Simulation summary

We ran r2SCAN-D4//ωB97X-D3(BJ) on the gas-phase dissociative electron attachment e⁻ + SnCl(NMe2) → SnCl + NMe2⁻ (remark: not checked against measurements) and found that its thermochemical onset at 0 K is 2.23 eV.